Simulation summary

formula, system, functional, "κ_⊥ (static, perpendicular to c, fixed strain)", "c-axis static dielectric constant, strain-clamped"
wurtzite Al0.75Sc0.25N alloyed with Hf at 2.08% of the metal sites and C at 2.08% of the non-metal sites, "zero external stress, random alloy modelled by one Al35Sc12HfCN47 SQS", DFT-PBEsol, 9.74, 13.74